Simulation summary

When SnSi$_2$ (100) (I4/mmm, no. 139) (8.3 Å thick layer) is calculated with DFT (PBEsol), the work function is 4.53 eV.

When Si$_2$CGe (P3m1, no. 156) is calculated with PBE+D3(BJ) (remark: doubtful), the density of states within about 0.4 eV of the Fermi level is 0.155 states/eV per atom.

We ran r2SCAN meta-GGA on the B$_{\mathrm{i}}^{×}$ defect in Au$_2$InGa$_2$ (P6$_3$/mmc, no. 194) (30-site supercell) and found that its largest shift of a host atom is 0.732 Å.

We ran vdW-DF-cx on CoCu (11-20) (P-6m2, no. 187) (6.2 Å thick layer) and found that its density of states within about 0.2 eV of the Fermi level is 1.186 states/eV per atom, its spin polarisation near the Fermi level is -73.29 % and its largest spin moment on one atom is 1.901 μB.